Computed values

We ran r2SCAN+rVV10 on C14H20BClFeOSn (P-1) and found that its V/N is 9.6 Å³/atom.

When Ag3NbSe4 (No. 215) is calculated with r2SCAN+rVV10, the V/N is 28.7 Å³/atom.

We ran r2SCAN on Mg3Ga12Sn (P4/mmm) and found that its V/N is 18.5 Å³/atom.

We ran r2SCAN on Zr3Cu2Al4 (No. 12) and found that its V/N is 17.2 Å³/atom.